SnLiBr3 (space group P2_1/m, no. 11) ([100]–[010] shear strain: +1.12%) was studied in GGA-PBEsol (remark: without LO-TO splitting), where its highest phonon wavenumber at q = 0 (without LO–TO splitting) equals 334 cm^-1.
Within r2SCAN meta-GGA, Mo5Nb2Ta (space group I4/mmm, no. 139) ((001) in-plane biaxial strain of -0.5%) is found to have a lowest zone-centre optic mode frequency (negative when imaginary) of 129.5 cm^-1.
Within r2SCAN meta-GGA, Ir2TaTi (space group Pm, no. 6) (keeping the ZrTaIr2 lattice) is found to have a mean distance to the closest neighbouring atom of 2.650 Å and an average distance from the Ti site to its 9 nearest neighbors of 2.836 Å.
Sc4GaB3O12 (space group P-1) was studied in r2SCAN meta-GGA (remark: without LO-TO splitting), where its highest phonon wavenumber at q = 0 (without LO–TO splitting) equals 1964 cm^-1.
LaAcCs2S3O (space group Pm, no. 6) was studied in r2SCAN meta-GGA (remark: doubtful), where its hole effective mass (harmonic mean over directions) equals 1.081 m0.
Within r2SCAN meta-GGA, PdPtTa2 (space group Amm2, no. 38) is found to have a volume of 16 A^3/atom.
Within AM05, NaNbS3 (space group R-3) is found to have a lowest zone-centre optic mode frequency (negative when imaginary) of 56.88 cm^-1.
GaAgTe2O8 (space group C2/m, no. 12) was studied in revTPSS (remark: doubtful: the gap is so narrow that the bands may be crossed or inverted), where its theoretical VBM–CBM gap equals 0.0 eV.
Within rVV10, Mg3NCl2I (space group Pm, no. 6) is found to have an effective mass of electrons of 0.29 m0.
Within GGA-PBEsol, Zn2Fe2Ge (space group P-3m1, no. 164) is found to have a volume of 14 A^3/atom.
LaH2Br (space group R-3m) was studied in DFT-LDA (remark: without LO-TO splitting), where its highest phonon wavenumber at q = 0 (without LO–TO splitting) equals 1137 cm^-1.
Ir5W3 (space group Amm2, no. 38) was studied in r2SCAN meta-GGA, where its ρ_calc equals 21.42 g/cm³, its mean distance to the closest neighbouring atom equals 2.713 Å, its unit-cell parameter a equals 4.415 Å, its lattice parameter b equals 5.510 Å, its cell length c equals 9.640 Å and its average distance from the W site to its 12 nearest neighbors equals 2.750 Å.
Ir4Ti3HfY2 (space group C222, no. 21) ([100] axis strained uniaxially by +0.8%) was studied in r²SCAN+SOC, where its density of states within about 0.2 eV of the Fermi energy equals 0.889 states/eV per atom, its strain energy equals 0.455 meV/atom and its σ_uniaxial (tensile > 0) equals 1.076 GPa.
ordered Hf0.5Zr0.5Pd (space group Pmmm, no. 47) was studied in HISS (remark: without LO-TO splitting), where its highest phonon wavenumber at q = 0 (without LO–TO splitting) equals 167 cm^-1.
In4AsBi3 (space group R3m) (on the lattice of Ga4AsBi3) was studied in r2SCAN meta-GGA, where its density of states within about 0.2 eV of the Fermi energy equals 0.049 states/eV per atom.
Mo3TaNb2 (space group P2/m, no. 10) was studied in r2SCAN meta-GGA, where its ΔE_f equals -0.1 eV per atom.
Within HSEsol, Al5Ag (space group Pmmm, no. 47) is found to have a theoretical VBM–CBM gap of 0.0 eV.
Within DFT-LDA, AgCo2Ru (space group P3m1, no. 156) (under 3 GPa pressure) is found to have a density of states within about 0.2 eV of the Fermi energy of 0.974 states/eV per atom, a ⟨v_F⟩ of 3.094 10⁵ m/s, a spin polarization near the Fermi level of -2.70 % and a largest on-site spin moment of 1.621 μ_B.
Sn2CdPbTe4 (space group C2/m, no. 12) was studied in r2SCAN meta-GGA, where its volume equals 32 A^3/atom.
Within r2SCAN meta-GGA, antifluorite Na2S (space group Fm-3m, no. 225) is found to have a theoretical VBM–CBM gap of 3.1 eV.
SnLa2Se (space group P4/mmm, no. 123) was studied in DFT-LDA, where its theoretical VBM–CBM gap equals 0.0 eV.
Within PET-OMat-S (machine-learned potential), AlAgSc (space group Amm2, no. 38) is found to have a bulk modulus B of 81 GPa.
Within r²SCAN+D3(BJ), ordered NbSe1.5Te0.5 (space group P-6m2, no. 187) is found to have a bulk modulus B of 40 GPa.
ZnHg3S2Te2 (space group R3m) was studied in vdW-DF2, where its volume equals 33 A^3/atom.